[r2SCAN+rVV10] Ba₄TiP₄ (P-43n, no. 218): bulk modulus B_0 = 45 GPa
[r2SCAN meta-GGA] Y3Ga5ZrO14 (P321): bulk modulus B_0 = 145 GPa
[r2SCAN+U] Sc2CrVO6 (R3): bulk modulus B_0 = 203 GPa
[r2SCAN meta-GGA] Mg₄IrCu (I422, no. 97): bulk modulus B_0 = 73 GPa
[r2SCAN meta-GGA] Y₃Pt₂Al₉ (Immm, no. 71): bulk modulus B_0 = 95 GPa
[r2SCAN+rVV10] Sb₂Se (P-3m1, no. 164): bulk modulus B_0 = 37 GPa
[r2SCAN meta-GGA] ScMnRu (Imma, no. 74): bulk modulus B_0 = 132 GPa
[r2SCAN meta-GGA] Co4Si (I4/m): bulk modulus B_0 = 180 GPa